According to DFT-PBE, Zn<sub>2</sub>HfSnO<sub>6</sub> (R3) has an atomic volume of 11.9 Å³/atom.

According to GFN1-xTB (tight binding), AlB<sub>3</sub>N<sub>2</sub>P<sub>2</sub> (P-6m2) has an atomic volume of 13.2 Å³/atom.